DFT results

We ran v2-sregTM on a neutral native indium interstitial in InCr4NiSe8 [F-43m, No. 216] (28-atom supercell) (remark: doubtful) and found that its density of states within about 0.4 eV of the Fermi level is 0.305 states/eV per atom, its spin polarisation near the Fermi level is 39.51 %, its net spin moment of the cell is 24.12 μB and its largest spin moment on one atom is 3.050 μB.
When a neutral C vacancy (site 3 of 6) in PbSi2C3 [P3m1] (36-atom cell) is calculated with vdW-DF-C09 (remark: doubtful: the moment doesn't fit the electron count, so bands are partly filled on this k-mesh), the net spin moment of the cell is 1.126 μB and the largest spin moment on one atom is 0.303 μB.
We ran HSE06 hybrid DFT on In6GaSn2 (100) [C2/m, No. 12] (12.4-Å-thick slab) and found that its work function is 4.09 eV.
When a (010) film of Cd4ZnS5 (about 10 Å thick ({110} on the underlying cubic axes)) is calculated with HSE06 hybrid DFT, the electron affinity is 3.87 eV.
When Rb2K2OBr2 [I4/mmm, No. 139] is calculated with r²SCAN+D4, the energy of formation is -1.73 eV per atom.
We ran r²SCAN+D3(BJ)+SOC on a neutral H interstitial in Sc3Zn2Ga [P4/mmm] (24-atom cell, from the pure elements) (remark: doubtful: it includes the strain energy of another functional's geometry) and found that its defect formation energy is -0.28 eV.
We ran r2SCAN meta-GGA on Au2AgIn [I-4m2] and found that its energy of formation is -0.15 eV per atom.
When an aluminum atom occupying a lead lattice site (site 2 of 2) in Pb2TiSnO6 [R3, No. 146] (1 out of 8) is calculated with r2SCAN meta-GGA, the net spin moment of the cell is 1 μB and the largest spin moment on one atom is 0.236 μB.
When AlGaSb2O8 [P2, No. 3] is calculated with GGA-PBEsol, the energy of mixing from GaSbO4 and AlSbO4 in the Pnc2 structure is 0.556 meV/atom.
When a neutral platinum vacancy defect in TiWCoPt [Pmmm, No. 47] (pure-element reservoirs, 32-atom supercell) is calculated with GGA-PBEsol, the defect formation energy is 3.95 eV.
When the (100) surface of CaMgP [I4/mmm] (10.2 Å film) is calculated with r²SCAN+D4, the theoretical band gap is 0.00 eV.
When a zirconium atom occupying a copper lattice site in delafossite copper gallium oxide [R-3m, No. 166] (25% Zr-doped) is calculated with HSE06 hybrid DFT, the net spin moment of the cell is 1.074 μB.